Simulation summary

Nb2CuAg3 (P-6m2) | rSCAN (remark: doubtful: it includes the strain energy of another functional's geometry) | NbCu$_{2}$–NbAg$_{2}$ mixing energy (P6/mmm endmembers as reference): 36.17 meV/atom
NbCuAg (P63/mmc) | BLYP (remark: doubtful: it includes the strain energy of another functional's geometry) | NbCu$_{2}$–NbAg$_{2}$ mixing energy (P6/mmm endmembers as reference): 34.65 meV/atom